DFT results

1. SiS2 (space group P21/c), +0.5% biaxial strain in the (100) plane: PBE+D3(BJ) longest S–neighbour distance in the first coordination sphere 2.148 Å, strain along the (100) plane normal -0.209 %
2. Pb4S3Se (space group Pmmm, no. 47): r2SCAN longest S–neighbour distance in the first coordination sphere 3.022 Å
3. Mn2ZnS3 (space group Immm, no. 71), +3% uniaxial strain along [001]: PBEsol (remark: not the ground state) longest S–neighbour distance in the first coordination sphere 2.528 Å, average lateral strain -0.630 %
4. Zn4Te3S (space group Cm), +3% uniaxial strain along [010]: PBEsol longest S–neighbour distance in the first coordination sphere 2.478 Å, average lateral strain -0.879 %
5. BaPbN2C2S2Cl2 (space group Pm, no. 6), -0.8% uniaxial strain along [010]: PBEsol longest S–neighbour distance in the first coordination sphere 1.627 Å, average lateral strain 0.333 %
6. Sn4S2SeTe (space group Pm), -1% biaxial strain in the (100) plane: rev-vdW-DF2 longest S–neighbour distance in the first coordination sphere 2.699 Å, strain along the (100) plane normal 1.259 %
7. Pt2SSeTe2 (space group Pm), +2% biaxial strain in the (001) plane: rev-vdW-DF2 longest S–neighbour distance in the first coordination sphere 2.531 Å, strain along the (001) plane normal -1.390 %
8. K2Hg3Ge2S8 (space group C2, no. 5), -1.5% uniaxial strain along [100]: PBEsol longest S–neighbour distance in the first coordination sphere 2.450 Å, average lateral strain 0.714 %
9. Pt3S2Se4 (space group C2/m), -0.8% biaxial strain in the (001) plane: PBE+D3(BJ) longest S–neighbour distance in the first coordination sphere 2.406 Å, strain along the (001) plane normal 1.468 %
10. chalcostibite CuSbS2 (space group Pnma, no. 62), +1.6% biaxial strain in the (001) plane: PBE longest S–neighbour distance in the first coordination sphere 2.633 Å, strain along the (001) plane normal -1.365 %
11. HfZrS2TeSe (space group Pm, no. 6), -1.2% biaxial strain in the (001) plane: PBE+D3(BJ) longest S–neighbour distance in the first coordination sphere 2.561 Å, strain along the (001) plane normal 0.594 %
12. RuCS (space group Pmn21), -1.2% biaxial strain in the (100) plane: PBE longest S–neighbour distance in the first coordination sphere 1.756 Å, strain along the (100) plane normal 0.771 %
13. MnS (space group Cmc2_1, no. 36): PBEsol longest S–neighbour distance in the first coordination sphere 2.332 Å
14. Pb2Sn4S3Se3 (space group Pm, no. 6), -0.5% uniaxial strain along [001]: PBE longest S–neighbour distance in the first coordination sphere 3.179 Å
15. FeNiS4 (space group P2/m), +1% uniaxial strain along [100]: LDA longest S–neighbour distance in the first coordination sphere 2.301 Å, average lateral strain -0.267 %
16. Zn5S3SeTe (space group Imm2, no. 44), -1% biaxial strain in the (001) plane: r2SCAN longest S–neighbour distance in the first coordination sphere 2.358 Å, strain along the (001) plane normal 1.194 %